Within SG4, the (110) surface of Ba2Zr3O8 [C2/m] (17.2 Å film) is found to have an ionization energy of 4.88 eV.

The (110) surface plane of Mg$_{2}$Pd$_{3}$Zn [P4/mmm] (8.4 Å thin film) was studied in DFT-r2SCAN, where its surface energy equals 1.33 J/m².

Within DFT-HSE06, C$_{2}$N$_{2}$NbZr$_{3}$ [R$\bar{3}$m] (remark: doubtful: it includes the strain energy of another functional's geometry) is found to have a formation energy of -1.38 eV per atom.

A neutral vacant Sn site (Va$_\text{Sn}$) in InNi$_{9}$Sn$_{2}$ [P4/mmm] (48-atom host supercell) was studied in DFT-r2SCAN, where its density of states within about 0.4 eV of the Fermi level equals 0.739 states/eV per atom, its spin polarisation near the Fermi level equals -42.28 %, its net spin moment of the cell equals 8.771 μB and its largest spin moment on one atom equals 0.512 μB.

The (110) surface plane of Ir$_{7}$Rh$_{3}$ [C2/m] (11.0 Å thin film) was studied in MACE-MPA-0 (machine-learned potential), where its surface energy equals 2.86 J/m².

Within DFT-PBEsol, the (110) surface plane of IrRu$_{2}$Si$_{3}$ [P4/mmm] (6.3 Å thin film) is found to have a surface energy of 1.41 J/m².

Within mTASK, the (010) surface plane of BiO$_{8}$SbY$_{2}$ [Cmmm] (7.2 Å thin film) is found to have a theoretical smallest direct gap of 2.065 eV.

A neutral vacant Mg site (Va$_\text{Mg}$) (site 3 of 3) in Mg$_{3}$MoO$_{6}$ [R3] (70-atom host supercell) was studied in DFT-r2SCAN, where its net spin moment of the cell equals 2 μB and its largest spin moment on one atom equals 0.379 μB.

Within HISS, a film, in (10$\bar{1}$0) orientation, of Al$_{3}$Hf$_{3}$Pd$_{2}$Rh (thickness t ≈ 12 Å (ordered-cell indices), Ag substitution at the outermost Pd sites) is found to have a work function of 3.93 eV.

The (11-20) surface of TlMnSbI6 [P312] (11.3 Å film) was studied in r²SCAN+rVV10, where its magnetic moment equals 0.56 μB per atom.

A neutral vacant S site (Va$_\text{S}$) (site 1 of 8) in a sheet of Nb$_{2}$PtS$_{8}$Sn (relative to the pure elements, supercell of 36 atoms) was studied in mBEEF (remark: doubtful: it includes the strain energy of another functional's geometry), where its formation energy equals 1.13 eV.

Within DFT (LDA), a neutral N vacancy (4-fold site) in In5AlN2As4 [P3m1] (36-atom cell, from the pure elements) (remark: doubtful: it includes the strain energy of another functional's geometry) is found to have a formation energy of 0.44 eV.